compound & symmetry & system & functional & remark & result \\
\hline
ZnGa2SiN4 & I-42m & on the lattice of ZnIn2SiN4 & evGW0@PBEsol & - & theoretical E_g^dir 2.754 eV \\
La2Mg3Ca & P4/mmm & - & r2SCAN+SOC & - & cell volume per atom 31.6 Å3/atom \\
GaInLi2Se4 & I-4 & on the lattice of Li2InGaS4 & MACE-MPA-0 (machine-learned potential) & without LO-TO splitting & highest-frequency Γ mode without LO–TO splitting 488 cm⁻¹ \\
Cr3N2 & R-3m & on the lattice of Mo3N2 & HSE06 & - & theoretical E_g 0.00 eV \\
In4Cu2SbAsTe4 & C222 & - & PET-MAD-S 1.6 (machine-learned potential) & - & bulk modulus B 48 GPa \\
Ba2MgH6 & Fm-3m & - & HSE06 & - & theoretical E_g 3.38 eV \\
HgK2SiSe4 & I-42m & +2.4% uniaxial strain along [001] & PET-MAD-S 1.6 (machine-learned potential) & - & total energy per atom referenced to zero strain 3.438 meV per atom; stress along the uniaxial loading direction (positive for tension) 1.683 GPa \\
MgZn2SeTe2 & Imm2 & - & GGA-PBEsol & without LO-TO splitting & highest-frequency Γ mode without LO–TO splitting 271 cm⁻¹ \\